compound	symmetry	system	method	result
YTi2N3	I4/mmm, No. 139	same cell size and shape as YZr2N3	r²SCAN	mean nearest-neighbour distance 2.117 Å; mean bond length between the Ti site and its 6 nearest neighbours 2.311 Å
ordered AuGaSe1.5Te0.5	R3m, No. 160	same cell size and shape as Tl2Ga2Se3Te	r²SCAN+D3(BJ)	mean nearest-neighbour distance 2.486 Å; mean bond length between the Au site and its 4 nearest neighbours 2.552 Å
Ag7Cu	Fm-3m	on the lattice of Pt7Cu	r²SCAN	mean nearest-neighbour distance 2.760 Å; mean bond length between the Ag site and its 12 nearest neighbours 2.760 Å
platinum silicide	Pm-3m, No. 221	same cell size and shape as RuSi	r²SCAN	mean nearest-neighbour distance 2.523 Å; mean bond length between the Pt site and its 8 nearest neighbours 2.523 Å
In4AlSb5	I-4m2	+1.5% shear strain between [110] and [001]	r²SCAN	mean nearest-neighbour distance 2.787 Å; minimum distance from In to its nearest neighbors 2.821 Å; first-shell In bond distance (max.) 2.840 Å
zinc-blende cadmium sulfide	F-43m, No. 216	+1% uniaxial deformation along [001], cell otherwise fixed	r²SCAN	mean nearest-neighbour distance 2.556 Å; minimum distance from Cd to its nearest neighbors 2.556 Å; first-shell Cd bond distance (max.) 2.556 Å
ZnBeSe2	I-42d, No. 122	+4.5% shear deformation between [110] and [001]	r²SCAN	mean nearest-neighbour distance 2.280 Å; minimum distance from Zn to its nearest neighbors 2.430 Å; first-shell Zn bond distance (max.) 2.460 Å
MnSnS4	P2/m, No. 10	+3% shear deformation between [010] and [001]	r²SCAN+rVV10	mean nearest-neighbour distance 2.402 Å; minimum distance from Sn to its nearest neighbors 2.516 Å; first-shell Sn bond distance (max.) 2.560 Å
VGeO4	I-4	-3% uniaxial strain along [001], other dimensions held	HSE	mean nearest-neighbour distance 1.747 Å; minimum distance from Ge to its nearest neighbors 1.743 Å; first-shell Ge bond distance (max.) 1.743 Å
Li3ScBi2	P-3m1	on the lattice of Li3TbBi2	GGA-PBEsol	mean nearest-neighbour distance 2.867 Å; mean bond length between the Sc site and its 14 nearest neighbours 3.416 Å
CaLa2Ga3	P4/mmm, No. 123	+2.4% uniaxial deformation along [001], cell otherwise fixed	r²SCAN	mean nearest-neighbour distance 3.241 Å; minimum distance from Ca to its nearest neighbors 3.183 Å; first-shell Ca bond distance (max.) 3.183 Å
La2Ni4ZnGe3	P-4m2	on the lattice of La2Rh4ZnGe3	r²SCAN	mean nearest-neighbour distance 2.636 Å; first-shell ⟨d⟩ at the Ni site 2.490 Å
face-centered cubic gold	-	uniaxial strain ∥ [001]: -3%	r²SCAN	mean nearest-neighbour distance 2.895 Å; minimum distance from Au to its nearest neighbors 2.895 Å; first-shell Au bond distance (max.) 2.960 Å
Ga2SeTe2	Imm2, No. 44	+3% biaxial strain in (001), no Poisson relaxation	r²SCAN	mean nearest-neighbour distance 2.492 Å; minimum distance from Te to its nearest neighbors 2.674 Å; first-shell Te bond distance (max.) 2.702 Å
CaPdRhP2	I-4m2, No. 119	same cell size and shape as CaPdNiP2	r²SCAN	mean nearest-neighbour distance 2.421 Å; mean bond length between the Rh site and its 4 nearest neighbours 2.406 Å
cupric oxide	F-43m, No. 216	+2.4% uniaxial deformation along [110], cell otherwise fixed	r²SCAN	mean nearest-neighbour distance 1.948 Å; minimum distance from Cu to its nearest neighbors 1.948 Å; first-shell Cu bond distance (max.) 1.949 Å